First-principles data

r2SCAN run on interstitial C at the coincidence interface of tetragonal MoSi2(110) with Si-terminated 3C-SiC(111), one solute atom per 0.71 nm², matched at 4:9 surface cells, rotated by 0.1°, SiC strained by -2% and -2.3% (remark: not checked against measurements; an idealized interface, with no sites tried inside the SiC; includes a transfer of charge that parted faces wouldn't have) finished: free-surface segregation energy from an interstitial site in bulk MoSi2 (negative if bound) (solute on the SiC fracture surface) = -4.34 eV
r2SCAN run on interstitial C at the coincidence interface of tetragonal MoSi2(110) with β-Si3N4(0001), A = 0.53 nm² per solute, coincidence lattice of 3:1 surface meshes, azimuthal rotation 29.9°, Si3N4 strained by 3.1% and 2.8% (remark: not checked against measurements; an idealized interface, with no sites tried inside the Si3N4; the fracture surfaces are metastable) finished: free-surface segregation energy from an interstitial site in bulk MoSi2 (negative if bound) (solute on the MoSi2 fracture surface) = -4.03 eV
r2SCAN run on interfacial F interstitial in the coincidence cell of tetragonal MoSi2(110) on Ta-terminated WC-type TaN(0001), A = 0.71 nm² per solute, coincidence lattice of 4:9 surface meshes, azimuthal rotation 0.1°, TaN strained by 2.8% and 2.5% (remark: not checked against measurements; an idealized interface, with no sites tried inside the TaN; the host has moments that may be an artifact; the conductor would break within itself first) finished: free-surface segregation energy from an interstitial site in bulk MoSi2 (negative if bound) (solute on the MoSi2 fracture surface) = -6.37 eV
r2SCAN run on interstitial F at the coincidence interface of tetragonal MoSi2(110) with Ti-terminated TiN(111), A = 0.71 nm² per solute, coincidence lattice of 4:9 surface meshes, azimuthal rotation 0.1°, TiN strained by 0.9% and 0.6% (remark: not checked against measurements; an idealized interface, with no sites tried inside the TiN; the conductor would break within itself first) finished: free-surface segregation energy from an interstitial site in bulk MoSi2 (negative if bound) (solute on the TiN fracture surface) = -8.02 eV